| Formula | Symmetry | Method | E_VBM − E_VBM(opposite spin) [eV] | Absolute difference between majority- and minority-spin CBM energies [eV] |
|---|---|---|---|---|
| Ca2CrSbO6 | #14 | r2SCAN+U | 1.30 | 0.49 |
| C30H40CoN6 | #2 | r2SCAN+rVV10 | 0.34 | 0.88 |
| Fr2RbYbCl6 | #225 | r2SCAN+rVV10 | 0.16 | 4.56 |
| AmGeF7 | P21 | r2SCAN | 3.46 | 2.57 |
| BaCoV2O8 | #147 | r2SCAN+U | 0.11 | 0.34 |
| Co3O2F4 | #12 | r2SCAN+U | 0.13 | 0.87 |
| FrMoF6 | Immm | r2SCAN+U | 2.99 | 0.53 |
| Ba2FeUO6 | #225 | r2SCAN+U | 1.13 | 1.03 |
| Fr2CoF6 | #225 | r2SCAN+U | 0.35 | 0.47 |
| Na3SmMn3O3(AsO4)3 | #176 | r2SCAN+U | 1.41 | 1.47 |
| Rb2MoF7 | Pmn21 | r2SCAN+U | 2.29 | 0.63 |
| BaSn2F11 | #65 | r2SCAN | 0.00 | 3.46 |
| CsZn2CrBr8 | #148 | r2SCAN+U+rVV10 | 0.00 | 1.41 |
| NpPuO4 | #166 | r2SCAN+U | 1.64 | 0.89 |
| Rb4CrSe4 | #137 | r2SCAN+rVV10 | 0.56 | 1.00 |
| NaLi2TiBr6 | #1 | r2SCAN+U+rVV10 | 1.00 | 0.68 |